Computed values

- the gas-phase reaction Mo(NtBu)2(StBu)2 → Mo(NtBu)2(SH)(StBu) + Me2C=CH2: ωB97M-V modulus of the imaginary harmonic frequency of the transition structure 259 cm-1, breaking C-H bond length in the transition state 1.155 Å, breaking S-C bond length in the transition state 3.339 Å, d(S-H) of the forming bond in the transition state 2.212 Å
- the gas-phase reaction CrCp2 + H2O → CrCp(OH) + CpH: PBE0-D3(BJ) (remark: a ground state's spin is unsure) modulus of the imaginary harmonic frequency of the transition structure 1268 cm-1, breaking O-H bond length in the transition state 1.294 Å, breaking Cr-C bond length in the transition state 2.892 Å, d(C-H) of the forming bond in the transition state 1.320 Å, d(Cr-O) of the forming bond in the transition state 1.954 Å
- gas-phase reaction BiH2(NHMe) → BiH + MeNH2: PBE0-D3(BJ) modulus of the imaginary harmonic frequency of the transition structure 1456 cm-1, breaking Bi-H bond length in the transition state 1.865 Å, breaking Bi-N bond length in the transition state 2.292 Å, d(N-H) of the forming bond in the transition state 1.537 Å
- gas-phase reaction WOCl4 + SiH4 → W(O)HCl3 + SiH3Cl: PBE0-D3(BJ) modulus of the imaginary harmonic frequency of the transition structure 202 cm-1, breaking Si-H bond length in the transition state 1.666 Å, breaking W-Cl bond length in the transition state 2.583 Å, d(W-H) of the forming bond in the transition state 1.817 Å, d(Cl-Si) of the forming bond in the transition state 2.464 Å
- gas-phase reaction PH2(iPr) → PH3 + propene: PBE0-D3(BJ) modulus of the imaginary harmonic frequency of the transition structure 1200 cm-1, breaking C-H bond length in the transition state 1.341 Å, breaking P-C bond length in the transition state 2.598 Å, d(P-H) of the forming bond in the transition state 1.723 Å
- gas-phase reaction SiF3(NEt2) → SiHF3 + EtN=CHMe: PBE0-D3(BJ) modulus of the imaginary harmonic frequency of the transition structure 722 cm-1, breaking C-H bond length in the transition state 1.843 Å, breaking Si-N bond length in the transition state 1.811 Å, d(Si-H) of the forming bond in the transition state 1.643 Å
- gas-phase reaction MoO(OiPr)4 → MoO(OH)(OiPr)3 + propene: PBE0-D3(BJ) modulus of the imaginary harmonic frequency of the transition structure 901 cm-1, breaking C-H bond length in the transition state 1.208 Å, breaking O-C bond length in the transition state 2.348 Å, d(O-H) of the forming bond in the transition state 1.570 Å
- gas-phase reaction B(OtBu)3 → B(OH)(OtBu)2 + Me2C=CH2: PBE0-D3(BJ) modulus of the imaginary harmonic frequency of the transition structure 1368 cm-1, breaking C-H bond length in the transition state 1.270 Å, breaking O-C bond length in the transition state 2.208 Å, d(O-H) of the forming bond in the transition state 1.376 Å
- gas-phase reaction Ir(Me-amd)(chd) + H2 → IrH(chd) + HMe-amd, Me-amd: N,N'-dimethylacetamidinato, chd: 1,3-cyclohexadiene: PBE0-D3(BJ) modulus of the imaginary harmonic frequency of the transition structure 1137 cm-1, breaking H-H bond length in the transition state 1.087 Å, breaking Ir-N bond length in the transition state 2.290 Å, d(N-H) of the forming bond in the transition state 1.334 Å, d(Ir-H) of the forming bond in the transition state 1.733 Å
- gas-phase reaction NiCp2 + NH3 → NiCp(NH2) + CpH: PBE0-D3(BJ) modulus of the imaginary harmonic frequency of the transition structure 484 cm-1, breaking N-H bond length in the transition state 1.617 Å, breaking Ni-C bond length in the transition state 3.295 Å, d(C-H) of the forming bond in the transition state 1.214 Å, d(Ni-N) of the forming bond in the transition state 1.901 Å
- gas-phase reaction SiH3Cl → SiHCl + H2: PBE0-D3(BJ) modulus of the imaginary harmonic frequency of the transition structure 1207 cm-1, shortest Si-H distance in the transition state (breaking bond) 1.511 Å, longest Si-H distance in the transition state (breaking bond) 1.658 Å, internuclear distance of the partially formed H-H bond in the activated complex 1.214 Å
- gas-phase reaction Cu(Me-amd) → CuH + CH3NC(CH3)NCH2, Me-amd: N,N'-dimethylacetamidinate: PBE0-D3(BJ) ν‡ (magnitude of the imaginary frequency) 746 cm-1, C-H bond length in the transition state (breaking bond) 1.668 Å, Cu-N bond length in the transition state (breaking bond) 2.60 Å, Cu–H distance in the transition state, forming bond 1.515 Å
- gas-phase reaction WCl6 + HF → WFCl5 + HCl: PBE0-D3(BJ) modulus of the imaginary harmonic frequency of the transition structure 397 cm-1, breaking F-H bond length in the transition state 1.205 Å, breaking W-Cl bond length in the transition state 2.833 Å, d(Cl-H) of the forming bond in the transition state 1.459 Å, d(W-F) of the forming bond in the transition state 2.103 Å
- the gas-phase reaction SiI3OCH3 → SiHI3 + HCHO: PBE0-D3(BJ) ν‡ (magnitude of the imaginary frequency) 499 cm-1, C-H bond length in the transition state (breaking bond) 1.576 Å, Si-O bond length in the transition state (breaking bond) 2.109 Å, Si–H distance in the transition state, forming bond 1.562 Å
- gas-phase reaction NiHF → Ni + HF: PBE0-D3(BJ) modulus of the imaginary harmonic frequency of the transition structure 1174 cm-1, breaking Ni-H bond length in the transition state 1.512 Å, breaking Ni-F bond length in the transition state 1.902 Å, d(F-H) of the forming bond in the transition state 1.379 Å
- gas-phase reaction Hf(NEtMe)4 + H2S → Hf(NEtMe)3(SH) + HNEtMe: PBE0-D3(BJ) modulus of the imaginary harmonic frequency of the transition structure 347 cm-1, breaking S-H bond length in the transition state 1.488 Å, breaking Hf-N bond length in the transition state 2.131 Å, d(N-H) of the forming bond in the transition state 1.570 Å, d(Hf-S) of the forming bond in the transition state 3.124 Å